Simulation summary

DFT-HSE06 run on HZO [#7], (Al_Zr + N_O) complex, polar orthorhombic phase, Hf and Zr in alternate (001) planes, charge +1, spin 1/2, on the O site with 1 Hf and 2 Zr at a mean 2.11 Å, about C1 symmetry, nucleus: Zr with 7 O at 2.09 to 2.31 Å, 3.13 Å from the atom with the most spin (remark: the isotropic part is numerically unsure by about 3 MHz; the isotropic part lacks core polarization) finished: principal ⁹¹Zr hyperfine value (smallest in size) = -14.2 MHz, principal ⁹¹Zr hyperfine value (middle in size) = -14.3 MHz, principal ⁹¹Zr hyperfine value (largest in size) = -21.3 MHz
DFT-HSE06 run on monoclinic zirconium oxide [#14], S_O center, charge -1, spin 1/2, on the O site with 3 Zr at a mean 2.09 Å, about C1 symmetry, nucleus: Zr with 7 O at 2.03 to 2.32 Å, 4.0 Å from the atom with the most spin (remark: hardly checked against measurements for such a metal; much of the isotropic part may be the PAW potential's error; the isotropic part is numerically unsure by about 3 MHz; the orbital term is left out, and may be large; the isotropic part lacks core polarization) finished: principal ⁹¹Zr hyperfine value (smallest in size) = 2.29 MHz, principal ⁹¹Zr hyperfine value (middle in size) = 3.27 MHz, principal ⁹¹Zr hyperfine value (largest in size) = 5.40 MHz